Simulation summary

fluorinated β-Ga2O3(010), with 11.6 F per nm², ligand transfer F* + SiBr4 → Br* + SiFBr3, which hands Br to a top Ga atom (originally bonded to 3 F and 2 O), 1.37 nm² cell | ωB97M-V//r2SCAN+rVV10 (remark: r2SCAN+rVV10 missed its lab check on barriers; the saddle covers only part of the step; the surface is metastable, as it has a lower form) | energy of the transition state relative to the isolated reactants: -0.13 eV
clean monoclinic HfO2(-111) surface, Zr atom (bonded to 3 N and 5 C, and to 2 O of the surface) of intact adsorbed ZrCp(NMe2)3, adsorption density 0.76 nm⁻² | HSE06 ΔSCF on r2SCAN+rVV10 geometries (remark: its lab check passed, but had no case like this; its calibration, in a metal, may not carry over; less sure for a transition metal in a compound) | Zr 3d5/2 binding energy (referenced to the vacuum level of the adsorbate-free surface, calibrated to one measured line): 186.17 eV
polar orthorhombic (Pca21) Hf0.5Zr0.5O2 with Sr on 3.12% of the cation sites and W on 3.12% of the cation sites, stress-free, one quasi-random Hf15Zr15SrWO64 cell | r2SCAN+rVV10 | effective coordination number of W: 6.2 | average bond distance of W to its bonded neighbors: 1.969 Å | effective coordination number of O: 3.3 | average bond distance of O to its bonded neighbors: 2.129 Å
mono-H-terminated Ge(111), one H per top-layer Ge, etch step (*Ge)GeF3 + F(g) → *Ge• + GeF4(g) (F• breaking the last Ge-Ge back bond; once the site has reacted with 2 HF), periodic surface cell, 1.25 nm² in area | r2SCAN+rVV10 (remark: this method missed its lab check on barriers; no saddle was found; semilocal DFT tends to lower or remove radicals' barriers) | activation energy from the initial state: 0.00 eV
clean Pt(111) surface, O atom (bonded to H and C) of intact adsorbed HCOOH, adsorption density 0.94 nm⁻² | r2SCAN ΔSCF on r2SCAN+rVV10 geometries (remark: not checked against measurements) | O 1s BE shift (adsorbate-free surface WF added, ref. O bound to H and C in HCOOH gas): -1.91 eV | initial-state part of the O 1s shift (relative to O bonded to H and C in gaseous HCOOH, after adding the adsorbate-free surface's work function): 1.26 eV | final-state (screening) part of the O 1s shift (relative to O bonded to H and C in gaseous HCOOH, after adding the adsorbate-free surface's work function): -3.17 eV
amorphous InGaZnO4 (cooled at 3 K/ps), O atom (bonded to 2 Ga and 1 Zn; 2.97 Å from the defect) at an O vacancy with one H 3.4 Å away (charge -1; as H on metal; the missing O was bonded to 2 Ga and 2 Zn; the metals nearest to the vacant site are Zn at 1.3 Å, Zn at 1.6 Å, Ga at 2.3 Å, In at 2.8 Å and Ga at 3.2 Å) | HSE06 on r2SCAN geometries (remark: such values missed their lab check; a learned potential made the glass; it may ionize in a larger cell; metals trap two of the electrons, and in HSE06 such forms are almost never as stable as charge +1) | ¹⁷O NMR quadrupolar coupling parameter C_Q: 4.00 MHz
amorphous In-Zn-O with In:Zn = 2:1, Zn atom (bonded to 4 O; 2.68 Å from the defect) at interstitial H (charge -1; as a hydroxyl; nearest metals Zn at 2.2 Å, In at 2.3 Å, In at 2.4 Å, In at 2.6 Å and Zn at 2.7 Å) | LAK on r2SCAN geometries (remark: such values missed their lab check; a learned potential made the glass; it may ionize in a larger cell; metals trap two of the electrons, and in HSE06 such forms are almost never as stable as charge +1; includes a lasting rearrangement of the glass) | ⁶⁷Zn quadrupolar coupling constant C_Q: -26.0 MHz
bare Co(0001), Mo atom (in Cl2Mo; bonded to 2 Cl, and to 4 Co of the surface) of the adsorbed product of the step MoCl3* → MoCl2* + Cl* (earlier: MoCl5 dissociates at its bond to Cl, then the fragment gives Cl to the face), coverage 1.19 per nm² | r2SCAN on r2SCAN+rVV10 geometries (remark: the product may have lower forms; may include a change of magnetic state) | Bader charge on Mo in the core-hole state, including the charge of the hole: 0.59 e | local spin moment of Mo in the presence of the core hole: 1.40 μB | adsorbate's uptake of Bader electrons in response to core ionisation (overstates the charge transfer): 1.30
the reaction H2* + Cl* → HCl* + H* on Rh(211) precovered with 5.6 Cl per nm², 1.07 nm² cell | harmonic transition-state theory on r2SCAN+rVV10//rev-vdW-DF2 (remark: the same calculation in rev-vdW-DF2 missed its lab check on clean surfaces' barriers; the slab's lower magnetic state isn't used) | log10(kf/s⁻¹) at 200 °C, per site at unit coverages: 2.3 | log10(kf/s⁻¹) at 300 °C, per site at unit coverages: 4.2 | log10(kf/s⁻¹) at 400 °C, per site at unit coverages: 5.5 | log10 of the reverse reaction rate per site in s⁻¹ at unit coverages and 300 °C: 5.6
θ-Al2O3 (C2/m), vacancy of Al next to interstitial H, charge +1, spin 3/2, on the Al site with 4 O at a mean 1.77 Å, about Cs symmetry, nucleus: O with 2 Al at 1.91 Å, with the most spin | HSE06 | principal component of A(¹⁷O) with the smallest absolute value: 28.6 MHz | intermediate-magnitude principal value of the ¹⁷O hyperfine tensor: 29.2 MHz | ¹⁷O HFC principal value Aii (greatest in magnitude): -104 MHz | core-polarisation term of the isotropic ¹⁷O HFCC: 37.6 MHz
amorphous In-Zn oxide (In:Zn = 1:3), O atom (bonded to 4 Zn; 3.33 Å from the defect) at an O vacancy with one H 3.9 Å away (charge -1; as H on metal; the missing O was bonded to 1 In and 3 Zn; the metals nearest to the vacant site are Zn at 1.5 Å, Zn at 1.7 Å, Zn at 1.8 Å, Zn at 2.6 Å and Zn at 2.9 Å) | r²SCAN (remark: such values missed their lab check; a learned potential made the glass; metals trap two of the electrons, and in HSE06 such forms are almost never as stable as charge +1) | ¹⁷O NMR quadrupolar coupling parameter C_Q: -1.76 MHz | η (EFG): 0.74
chd(ads) → cyclo[CH2CHCHCHCHCH](ads) + H(ads) on PF3-precovered Ru(0001) (2.9 PF3 per nm²), 1.02 nm² cell, chd: 1,3-cyclohexadiene | RPBE//rev-vdW-DF2 | barrier height from the adsorbed reactant to the transition state: 0.16 eV | ΔΔE_TS (covered − clean, each vs. gas phase): 0.58 eV
HF2⁻-induced splitting of Si(OH)3-OSiH3 (SiO2 model cluster) at its Si–O bond under aqueous conditions, 4 additional explicit water molecules, 1 M etchant, associative mechanism | LC-ωPBE-D3(BJ)/SMD//B3LYP-D4 (remark: this method missed its lab check) | Gibbs free energy of the intermediate (adduct) relative to the separated reactants at 25 °C: 29.1 kJ mol⁻¹
bare Ag(111) surface, ordered monolayer of the carboxylic acid C12H25NO2 (R-COOH → RCOO* + ½ H2, R = 11-aminoundecyl), coverage 4.63 molecules nm⁻², 1 per surface cell | rev-vdW-DF2 | number of gauche torsions along the tails, Ng: 0 per cell | mean number of adsorbate–substrate bonds: 3 per molecule | mean bonding distance between oxygen in the molecule and silver in the surface: 2.34 Å
wurtzite AlN (P63mc), Pt on Al's site, charge 0, spin 3/2, about C3v symmetry, nucleus: N with 4 Al at 1.88 to 1.90 Å, 4.8 Å from the atom with the most spin, mean of 9 alike | r2SCAN on HSE06 geometries (remark: in a test radical the isotropic part was over 25% off the all-electron value) | isotropic part of the nitrogen-14 hyperfine tensor: 0.91 MHz | axial part b of the ¹⁴N hyperfine interaction (A∥ = a_iso + 2b): 0.28 MHz
cubic zinc sulfide, interstitial arsenic (As_i), Δμi = 0 for all elements, relative to the elemental phases | HSE06 (remark: a lower state may be missing; the guest may have taken a host atom's site; not checked against measurements) | formation energy E_f of the defect with charge +3 for a Fermi level at the top of the valence band: 1.38 eV | formation energy E_f of the defect with charge +2 for a Fermi level at the top of the valence band: 2.03 eV